LC-ωPBE-D3(BJ)/SMD//B3LYP-D4 run on wet-etch step in which aqueous H3PO4 breaks the Sn-O bond of Sn(OH)3-OIn(OH)2(H2O) (cluster model of an IGZO- or ITO-type oxide of In, Ga, Zn or Sn), 3 further explicit waters, etchant at 1 mol/L, a second alternative to the lowest path found, a path on which the metal first binds the new group (remark: this method missed its lab check; rough, as a constrained structure stands in for a saddle; the metal has fewer neighbors than in many solids, so may react far more easily than its film; the metal may hold too few waters; ωB97M-V's barriers on metals are below measured ones; forms with a further bridge, which can be much lower, were left out) finished: activation free energy at 25 °C (largest rise from the reactants or any earlier minimum) = 61.8 kJ mol⁻¹